Calculated properties

- Sc2V2C3 [C2/m], (101) surface: r2SCAN+rVV10 WF 3.62 eV
- antiperovskite Sc<sub>3</sub>SnC (310): PBEsol WF 3.18 eV
- VO2 [C2], (100) surface: r2SCAN WF 5.22 eV; vs experiment: VO2 (P21/c): work function 4.81 eV
- orthorhombic Er<sub>3</sub>Rh<sub>3</sub>Ga<sub>8</sub> (001) [Immm, orthorhombic]: r2SCAN WF 4.11 eV
- Pr2NdSi2 [P4/mbm], (301) surface: r2SCAN WF 3.03 eV
- tetragonal SrLa<sub>4</sub>Pt<sub>4</sub> (100) [I4/m, tetragonal]: r2SCAN WF 2.92 eV
- cubic VMnCoGa (110) [F-43m, cubic]: r2SCAN WF 4.56 eV
- hexagonal Zr<sub>5</sub>Ge<sub>3</sub>B (0001) [P6<sub>3</sub>/mcm, hexagonal]: r2SCAN WF 3.24 eV
- tetragonal Ti<sub>3</sub>Ge<sub>2</sub> (211) [P4/mbm, tetragonal]: r2SCAN WF 4.11 eV
- rhombohedral Zr<sub>2</sub>PtAl<sub>3</sub> (20-25) [R-3m, rhombohedral]: r2SCAN WF 4.04 eV
- NbPtGe [Pnma], (112) surface: r2SCAN WF 4.78 eV
- Hf2Al [I4/mcm], (211) surface: r2SCAN WF 4.18 eV
- Fe4RhGa2 [R-3m], (11-23) surface: r2SCAN WF 4.44 eV
- orthorhombic InTe<sub>2</sub> (011) [Cmcm, orthorhombic]: r2SCAN+rVV10 WF 5.24 eV
- tetragonal Pr<sub>3</sub>Si<sub>2</sub> (310) [P4/mbm, tetragonal]: r2SCAN WF 3.15 eV
- tetragonal Fe<sub>4</sub>Ir (101) [I4/m, tetragonal]: r2SCAN WF 4.20 eV
- Zr<sub>2</sub>AlN MAX phase (21-30): r2SCAN WF 3.09 eV
- tetragonal Li<sub>2</sub>Mg<sub>2</sub>Ag<sub>5</sub> (112) [I4/mmm, tetragonal]: r2SCAN WF 3.73 eV
- Ti₂AgBe₂ [P4/mbm], (301) slab: r2SCAN WF 4.14 eV
- D019 GdAl<sub>3</sub> (10-11): r2SCAN WF 3.98 eV
- orthorhombic TiCo<sub>5</sub> (131) [Cmmm, orthorhombic]: r2SCAN WF 4.82 eV
- cubic Y<sub>3</sub>AlO (221) [Pm-3m, cubic]: r2SCAN+rVV10 WF 3.05 eV
- orthorhombic Mg<sub>3</sub>In<sub>2</sub>Ge<sub>3</sub> (100) [Pnma, orthorhombic], alternative termination: PBEsol WF 4.27 eV
- Sc5SiSe5 [C2/m], (010) surface: r2SCAN WF 3.88 eV
- NiAs-type IrSn (21-30) [P6<sub>3</sub>/mmc, hexagonal]: r2SCAN WF 4.63 eV
- tetragonal Mn<sub>2</sub>Fe (103) [I4/mmm, tetragonal]: r2SCAN WF 4.31 eV
- triclinic Ti<sub>2</sub>Ta<sub>4</sub>Nb<sub>5</sub> (011) [P-1, triclinic]: r2SCAN WF 4.22 eV
- trigonal Fe<sub>3</sub>AlSi<sub>2</sub> (01-12) [P-3m1, trigonal], spin-paired calculation: r2SCAN WF 4.83 eV
- A15 Nb<sub>3</sub>Al (210) [Pm-3n, cubic]: r2SCAN WF 4.09 eV
- rhombohedral CsMo<sub>6</sub>Te<sub>7</sub> (3-1-21) [R-3, rhombohedral]: RPBE WF 4.34 eV
- tetragonal Pd<sub>4</sub>CdSi<sub>2</sub> (201) [P4<sub>2</sub>/mnm, tetragonal]: r2SCAN WF 4.66 eV
- orthorhombic La<sub>5</sub>As<sub>4</sub>Te (001) [Immm, orthorhombic]: r2SCAN+rVV10 WF 3.02 eV